[r2SCAN on HSE06 geometries] wurtzite aluminium nitride in #186, titanium–zirconium defect pair (TiAl–ZrAl), charge 0, spin 1, about Cs symmetry, nucleus: N with 2 Al at 1.83 Å, 1 Zr at 2.03 Å and 1 Ti at 2.10 Å, 2.1 Å from the atom with the most spin (remark: the ground state is unsure; in a test radical the isotropic part was over 25% off the all-electron value): a_iso(¹⁴N) = -1.08 MHz, dipolar hyperfine coupling T of ¹⁴N (A∥ = A_iso + 2T) = -1.23 MHz
[r2SCAN on HSE06 geometries] wurtzite GaN in P63mc, Sc on Ga's site next to interstitial F, charge 0, spin 1/2, about Cs symmetry, nucleus: N with 3 Ga at 1.89 to 1.95 Å and 1 F at 2.17 Å, with the most spin (remark: this charge is never the stable one; in a test radical the isotropic part was over 25% off the all-electron value): a_iso(¹⁴N) = 58.6 MHz, dipolar hyperfine coupling T of ¹⁴N (A∥ = A_iso + 2T) = 38.6 MHz